r²SCAN on r²SCAN+rVV10 geometries predicts that an isolated slab with 2 metal-atom layers built from bulk ferroelectric Pca21 ZrO2 in the (001) orientation ([001] polar axis, two-sided H2O adsorption, 2 per side per 27 Å² cell, sides defined by the as-cut polarization) (remark: not checked against measurements; the film left that phase as it relaxed, and what it became depends on the search; sensitive to the arrangement of H) has a vacuum level at the polarization's positive face minus that at its negative face of 0.00 eV.